Calculated properties

We ran r2SCAN+SOC on Ta3Mo2C5 (space group Immm) (+2% biaxial strain in the (100) plane) and found that its density of electronic states g(E) within roughly 0.2 eV on either side of the Fermi level is 0.441 states/eV per atom.
We ran SCAN on W2AgPt (space group Pmm2) (on the lattice of W2CoPt) and found that its density of electronic states g(E) within roughly 0.2 eV on either side of the Fermi level is 0.401 states/eV per atom and its Fermi-surface average of vF is 4.707 10⁵ m/s.
We ran r2SCAN on AgInB2C2 (space group P-3m1) and found that its density of electronic states g(E) within roughly 0.2 eV on either side of the Fermi level is 0.176 states/eV per atom.
When Ba2C (space group R-3m) is calculated with LDA (remark: doubtful), the density of electronic states g(E) within roughly 0.2 eV on either side of the Fermi level is 1.003 states/eV per atom.
When Ti2BiLuO6 (space group P4/mmm) is calculated with r2SCAN, the density of electronic states g(E) within roughly 0.2 eV on either side of the Fermi level is 0.617 states/eV per atom.
When AgZr2 (space group I4/mmm) (at 1.5 GPa) is calculated with rev-vdW-DF2, the density of electronic states g(E) within roughly 0.2 eV on either side of the Fermi level is 0.687 states/eV per atom and the Fermi-surface average of vF is 4.144 10⁵ m/s.
When ordered Ta0.25Nb0.75W (space group Cmmm) is calculated with PBE, the density of electronic states g(E) within roughly 0.2 eV on either side of the Fermi level is 0.700 states/eV per atom.
When ordered W0.5Mo0.5N (space group Pmm2) is calculated with LDA (VWN), the density of electronic states g(E) within roughly 0.2 eV on either side of the Fermi level is 0.507 states/eV per atom and the Fermi-surface average of vF is 5.620 10⁵ m/s.